Simulation summary

HSE06 on r²SCAN geometries predicts that a Ga atom (bonded to 4 O; 3.90 Å from the defect) at an O vacancy with one H 2.2 Å away (charge -1; as H on metal; the missing O was bonded to 2 Ga and 1 Zn; the metals nearest to the vacant site are Ga at 1.2 Å, Zn at 1.9 Å, Ga at 2.4 Å, Ga at 2.7 Å and Zn at 3.1 Å) in amorphous GaZnO_x (Ga/Zn = 2/1) (remark: such values missed their lab check; a learned potential made the glass; metals trap two of the electrons) has a C_Q(⁷¹Ga) of 27.6 MHz.